Calculated properties

We ran ωB97M-V//ωB97X-D3(BJ) on gaseous Se(OH)2 (name: dihydroxoselenium) and found that its Se 4p share of the orbital emptied by vertical ionization is 86 %, its O 2p share of the orbital emptied by vertical ionization is 10 % and its root-mean-square radius of the orbital emptied by vertical ionization is 1.4 Å.
We ran ωB97M-V//ωB97X-D3(BJ) on gaseous SeH(OiPr) (name: hydrido(isopropoxo)selenium) and found that its Se 4p share of the orbital emptied by vertical ionization is 89 %, its O 2p share of the orbital emptied by vertical ionization is 7 % and its root-mean-square radius of the orbital emptied by vertical ionization is 1.5 Å.
When gaseous SeHF (name: fluorohydridoselenium) is calculated with ωB97M-V//ωB97X-D3(BJ), the Se 4p share of the orbital emptied by vertical ionization is 89 %, the F 2p share of the orbital emptied by vertical ionization is 10 % and the root-mean-square radius of the orbital emptied by vertical ionization is 1.4 Å.
We ran ωB97M-V//ωB97X-D3(BJ) on gaseous SeH(SiMe3) (name: hydrido(trimethylsilyl)selenium) and found that its Se 4p share of the orbital emptied by vertical ionization is 91 %, its C 2p share of the orbital emptied by vertical ionization is 6 % and its root-mean-square radius of the orbital emptied by vertical ionization is 1.6 Å.
When gaseous Se(vinyl)2 (name: divinylselenium) is calculated with ωB97M-V//ωB97X-D3(BJ), the Se 4p share of the orbital emptied by vertical ionization is 68 %, the C 2p share of the orbital emptied by vertical ionization is 30 % and the root-mean-square radius of the orbital emptied by vertical ionization is 1.9 Å.
We ran ωB97M-V//ωB97X-D3(BJ) on gaseous SeHMe (name: hydrido(methyl)selenium) and found that its Se 4p share of the orbital emptied by vertical ionization is 95 % and its root-mean-square radius of the orbital emptied by vertical ionization is 1.4 Å.
When gaseous SeBr2 (name: selenium dibromide) is calculated with ωB97M-V//ωB97X-D3(BJ), the Se 4p share of the orbital emptied by vertical ionization is 66 %, the Br 4p share of the orbital emptied by vertical ionization is 34 % and the root-mean-square radius of the orbital emptied by vertical ionization is 1.9 Å.
When gaseous Se(NCO)2 (name: bis(isocyanato)selenium) is calculated with ωB97M-V//ωB97X-D3(BJ), the Se 4p share of the orbital emptied by vertical ionization is 75 %, the N 2p share of the orbital emptied by vertical ionization is 15 % and the root-mean-square radius of the orbital emptied by vertical ionization is 1.7 Å.
When gaseous SeI (name: selenium monoiodide) is calculated with ωB97M-V//ωB97X-D3(BJ), the Se 4p share of the orbital emptied by vertical ionization is 75 %, the I 5p share of the orbital emptied by vertical ionization is 25 % and the root-mean-square radius of the orbital emptied by vertical ionization is 1.8 Å.
When gaseous SeHPh (name: hydrido(phenyl)selenium) is calculated with ωB97M-V//ωB97X-D3(BJ), the Se 4p share of the orbital emptied by vertical ionization is 57 %, the C 2p share of the orbital emptied by vertical ionization is 42 % and the root-mean-square radius of the orbital emptied by vertical ionization is 2.3 Å.
When gaseous SeHI (name: hydridoiodoselenium) is calculated with ωB97M-V//ωB97X-D3(BJ), the Se 4p share of the orbital emptied by vertical ionization is 60 %, the I 5p share of the orbital emptied by vertical ionization is 40 % and the root-mean-square radius of the orbital emptied by vertical ionization is 1.9 Å.
We ran ωB97M-V//ωB97X-D3(BJ) on gaseous Se(NMe2)(OH) (name: (dimethylamido)(hydroxo)selenium) and found that its Se 4p share of the orbital emptied by vertical ionization is 87 %, its O 2p share of the orbital emptied by vertical ionization is 6 % and its root-mean-square radius of the orbital emptied by vertical ionization is 1.5 Å.
We ran ωB97M-V//ωB97X-D3(BJ) on gaseous Se(OH) (name: hydroxoselenium) and found that its Se 4p share of the orbital emptied by vertical ionization is 93 %, its O 2p share of the orbital emptied by vertical ionization is 5 % and its root-mean-square radius of the orbital emptied by vertical ionization is 1.4 Å.
We ran ωB97M-V//ωB97X-D3(BJ) on gaseous SeCl(NCO) (name: chloro(isocyanato)selenium) and found that its Se 4p share of the orbital emptied by vertical ionization is 67 %, its Cl 3p share of the orbital emptied by vertical ionization is 11 %, its N 2p share of the orbital emptied by vertical ionization is 11 %, its O 2p share of the orbital emptied by vertical ionization is 7 % and its root-mean-square radius of the orbital emptied by vertical ionization is 1.8 Å.